Sc4As3Te in P63/mmc, no. 194 by HSE06 → bulk modulus 87 GPa
LiVSe2 in R3m, no. 160 by GGA-PBEsol → bulk modulus 70 GPa
Ba4Mg5Y in P4/mmm, no. 123 by PET-OMat-S (machine-learned potential) → bulk modulus 18 GPa
Ge2Si2C in Imm2, no. 44 by SevenNet-l3i5 (machine-learned potential) (remark: doubtful: it relaxed to a cell whose proportions differ from the given one's by over 8%) → bulk modulus 101 GPa
Ru3Co2Ni in P3m1 by MACE-MPA-0 (machine-learned potential) → bulk modulus 235 GPa
ZrCoSi in P21/m by MACE-MPA-0 (machine-learned potential) → bulk modulus 174 GPa
Zr3Ni4SiGe3 in Imm2, no. 44 by MACE-MPA-0 (machine-learned potential) → bulk modulus 159 GPa
CoPt4Cu7 in P2/m, no. 10 by MACE-MPA-0 (machine-learned potential) → bulk modulus 174 GPa
Hf2Au3 in P4/nmm, no. 129 by PET-OMat-S (machine-learned potential) → bulk modulus 147 GPa
CuAu5Sn4 in I4, no. 79 by PET-MAD-S 1.6 (machine-learned potential) → bulk modulus 82 GPa
Co4ZrNbGe4 in Cmmm by r²SCAN → bulk modulus 185 GPa
SrPd4In in F-43m by MACE-MPA-0 (machine-learned potential) → bulk modulus 89 GPa
Pt7Ag5 in P2/m, no. 10 by EAM (force field) → bulk modulus 191 GPa
CaInClBr2 in Cmcm by GGA-PBEsol → bulk modulus 23 GPa
BeHg3S4 in P-43m by r²SCAN → bulk modulus 67 GPa
In2SnMoO8 in Cmmm, no. 65 by GGA-PBEsol → bulk modulus 175 GPa
Pb2SSe in Pmn21, no. 31 by MACE-MPA-0 (machine-learned potential) → bulk modulus 39 GPa
PdAuIn4 in P4/mmm by PET-OMat-S (machine-learned potential) → bulk modulus 56 GPa
MgTiAuAg in F-43m, no. 216 by EAM (force field) → bulk modulus 113 GPa
Ra2TlTaO6 in Fm-3m by PET-MAD-S 1.6 (machine-learned potential) → bulk modulus 119 GPa
WCoNi2 in I4/mmm, no. 139 by r²SCAN → bulk modulus 283 GPa
Ba3CaTeSe3 in Amm2, no. 38 by PET-MAD-S 1.6 (machine-learned potential) → bulk modulus 39 GPa
Mg5AuZn2 in I4/mcm by PET-OMAD-S (machine-learned potential) → bulk modulus 52 GPa
Sr2ZnPAs in P21/m by GGA-PBEsol → bulk modulus 40 GPa
Mg2Ir2LiZn3 in C222, no. 21 by PET-OMAD-S (machine-learned potential) → bulk modulus 120 GPa
Ti6AlCdP in P-62c, no. 190 by PET-OMat-S (machine-learned potential) → bulk modulus 113 GPa
TiNb2As in I-4, no. 82 by SevenNet-l3i5 (machine-learned potential) → bulk modulus 146 GPa
VMo in P4/nmm, no. 129 by MACE-MPA-0 (machine-learned potential) → bulk modulus 257 GPa
Co4Ni3Cu3 in P3m1, no. 156 by EAM (force field) → bulk modulus 150 GPa
Ni5Cu2 in C2/m, no. 12 by EAM (force field) → bulk modulus 165 GPa
ReWCr10 in P-1 by PET-OMat-S (machine-learned potential) → bulk modulus 230 GPa
Hf2ZrFe in Cmc21, no. 36 by SevenNet-0 (machine-learned potential) → bulk modulus 99 GPa